Simulation summary

Task: estimate the r2SCAN result for Ti2TaSi2 (P4/mbm).
Answer: unscreened plasma energy of free electrons 3.54 eV, least unscreened plasma energy over polarisations 3.23 eV, lowest plasmon 19.64 eV, sunlight absorbed by an opaque piece 45 %, daylight through a 10 nm film 25 % and width of hyperbolic range 0.00 eV

Task: estimate the r2SCAN result for LiYbAlF6 (P-31c, No. 163).
Answer: bulk modulus 74 GPa

Q: What does r2SCAN give for Sc5Ru4Sn (P4/mmm, No. 123)?
A: The reflectance (450 nm) is 43 %, the reflectance (550 nm) is 48 %, the reflectance (633 nm) is 49 % and the reflectance (650 nm) is 49 %.

Q: What does r2SCAN give for LiBa4Mo2N7 (P2/c)?
A: The formation energy is -1.0 eV per atom.

Task: estimate the r2SCAN result for Nb6PtGe (Pm-3, No. 200).
Answer: mean Bader basin volume (Nb) 15.9 Å³, mean Bader basin volume (Pt) 22.8 Å³ and mean Bader basin volume (Ge) 19.5 Å³

Task: estimate the r2SCAN result for ScNi8P2 (C2/m, No. 12).
Answer: bulk modulus 199 GPa

Q: What does r2SCAN give for CuInCrS4 (Imma, No. 74)?
A: The quadrupole coupling size (In) is 30.0 MHz, the highest NQR line (In) is 4.87 MHz, the field gradient Vzz (Cr) is -0.57 ×10²¹ V/m², the field gradient's asymmetry (Cr) is 0.05, the quadrupole coupling size (Cr) is 2.07 MHz and the highest NQR line (Cr) is 1.03 MHz.

Q: What does r2SCAN give for Y2MgCu3Ge4 (P-4m2, No. 115)?
A: The mean Bader basin volume (Y) is 16.1 Å³, the mean Bader basin volume (Mg) is 5.8 Å³, the mean Bader basin volume (Cu) is 15.9 Å³ and the mean Bader basin volume (Ge) is 22.8 Å³.

Task: estimate the r2SCAN result for Sr8Ga7 (P213) (remark: metallic, and in good metals electrons carry most of the heat).
Answer: bulk over shear modulus 1.46, longitudinal sound speed 3.82 km/s, transverse sound speed 2.29 km/s, mean sound speed 2.53 km/s, Debye temperature 237 K and minimum lattice thermal conductivity 0.46 W/(m K)

Task: estimate the r2SCAN result for Ni2RhS4 (P-1, No. 2).
Answer: states at the Fermi level per eV per atom of its element (Ni 3d) 0.41, states at the Fermi level per eV per atom of its element (Rh 4d) 0.29 and states at the Fermi level per eV per atom of its element (S 3p) 0.21

Task: estimate the r2SCAN result for Cu5Zn (C2/m, No. 12).
Answer: electrons per atom (filled shells, Cu 3d) 9.8, band centre from the Fermi level (filled shells, Cu 3d) -3.12 eV, electrons per atom (filled shells, Zn 3d) 10 and band centre from the Fermi level (filled shells, Zn 3d) -7.82 eV

Task: estimate the r2SCAN result for CaNi2Ga2B (P4/mmm, No. 123).
Answer: absorption of a small sphere in water (400 to 700 nm) 18 μm²/μm³ and absorption of a small sphere in water (700 to 1350 nm) 7.9 μm²/μm³

Q: What does r2SCAN give for Ba8Bi4O17 (P1, No. 1)?
A: The r2SCAN gap without the coupling is 1.18 eV.

Task: estimate the r2SCAN result for YNbB3 (P21/m, No. 11).
Answer: field gradient Vzz (Y) -5.30 ×10²¹ V/m², field gradient's asymmetry (Y) 0.26, field gradient Vzz (Nb) 7.73 ×10²¹ V/m², field gradient's asymmetry (Nb) 0.23, quadrupole coupling size (Nb) 59.8 MHz and highest NQR line (Nb) 9.93 MHz

Task: estimate the r2SCAN result for Ti7MoN8 (Fm-3m, No. 225).
Answer: colour CIELAB (L*) 89, colour CIELAB (a*) -4, colour CIELAB (b*) 29 and colour CIELAB (C*) 29

Task: estimate the r2SCAN result for Nb3Rh3Pd2 (Immm, No. 71).
Answer: permittivity at 633 nm (ε1) 0.05 and permittivity at 633 nm (ε2) 40